First-principles data

According to DFT (PBE), B1 neodymium monoselenide has a magnetic moment of 1.8 μB per atom.
At the DFT (PBE) level, Pb2ZrTiO6 [Pmm2] (remark: doubtful: it includes the strain energy of another functional's geometry) shows an enthalpy of formation of -2.4 eV atom⁻¹.
At the rSCAN level, HfSi3C3Sn [Cm] (remark: doubtful: it includes the strain energy of another functional's geometry) shows an enthalpy of formation of 0.2 eV atom⁻¹.
According to MACE-MPA-0 (machine-learned potential), In2GaPSb2 [Imm2] has a G_Hill of 21.37 GPa and a VRH Young's modulus of 55.94 GPa.
According to DFT (PBEsol), a sheet of Bi2Se3 has an enthalpy of formation of -0.4 eV atom⁻¹.
At the GLLB-SC level, Li3Te4TaO12 [P1] (ε_biax = -2.25% in the (001) plane) shows a conduction-band effective mass of 1.18 m₀.
According to MS2, a sheet of InS has a VBM depth below vacuum of 6.6 eV.
At the TPSS level, HfTi [R-3m] (remark: doubtful: it includes the strain energy of another functional's geometry) shows an enthalpy of formation of 0.1 eV atom⁻¹.
According to DFT (PBEsol), copper antimony disulphide [Pnma] (uniaxial strain ε = -0.5% along [001]) has a longest Cu–X distance (X = first-shell neighbor) of 2.288 angstrom and a mean ε_trans of 0.165 %.
According to PBE+D3, MgSnN2 [R3m] (on the lattice of MgGeN2) has a lowest zone-centre optic mode frequency (negative when imaginary) of 50.48 cm^-1.
According to DFT (r2SCAN), GeWO5 [Amm2] (remark: doubtful: it includes the strain energy of another functional's geometry) has an enthalpy of formation of -1.8 eV atom⁻¹.
According to DFT (PBEsol), Na2ZrMoO6 [R3] has a V/N of 12 Å³ per atom.